With HSE06, we obtain for Ni4AgSb in No. 12 a lowest optical phonon at the zone centre (negative if imaginary) of 29.04 cm⁻¹.
With Stillinger-Weber (force field), we obtain for Cd4SSe3 in No. 160 (-2% biaxial strain in the (0001) plane) a lowest optical phonon at the zone centre (negative if imaginary) of 51.75 cm⁻¹.